Simulation summary

Cd2La3YO8 [Amm2]
functional: TASK
absorption edge at α = 10 μm⁻¹: 5.224 eV
reflectivity at 589 nm: 11.31 %
refractive index at 589 nm: 2.013
imaginary part of the refractive index at 589 nm: 0.000
refractive index at 193 nm: 2.494
imaginary part of the refractive index at 193 nm: 0.762